Computed values

- zinc-blende GaAs in F-43m, Pb on Ga's site, charge +1: r2SCAN d(Pb–As) for the 4 closest As atoms 2.67 angstrom, force constant k of the Pb–As stretch (4 nearest As atoms) 6.4 eV/Å²